Simulation summary

barium strontium manganese telluride BaSrMnTe3 (#63) by r²SCAN+rVV10 => me*[100] 0.37 mₑ, electron effective mass along [010] 0.64 mₑ, me* along c 0.74 mₑ
Ba5P2O2 (#69) by r²SCAN+rVV10 => me* along c 0.36 mₑ, me*[100] 0.47 mₑ, electron effective mass along [010] 0.53 mₑ
AgPbBrCl2 (#11) by r²SCAN+rVV10 => electron effective mass along [010] 0.40 mₑ, electron mass 19° off the a-axis 0.47 mₑ, electron effective mass at 19° from the normal to the ab plane 0.58 mₑ
C14H18N4O2S2Si (#5) by r²SCAN+rVV10 => electron effective mass along [010] 1.7 mₑ, electron effective mass at 4° from the c axis 2.6 mₑ, me* at 4° from the (100) plane normal 25 mₑ
C22H26Cd2N8O18 (#2) by r²SCAN+rVV10 => me*[100] 3.0 mₑ
AgInGeS3 (#63) by r²SCAN => me*[100] 0.22 mₑ, me* along c 0.77 mₑ, electron effective mass along [010] 1.4 mₑ
C4H14Cl4N2Pd (P21/c) by r²SCAN+rVV10 => electron effective mass at 6° from the c axis 1.4 mₑ, electron effective mass along [010] 1.4 mₑ, me* at 6° from the (100) plane normal 4.4 mₑ
CaZn2(BO3)2 (#147) by r²SCAN+rVV10 => effective mass of conduction electrons within the a–b plane 0.57 mₑ, me* along c 0.71 mₑ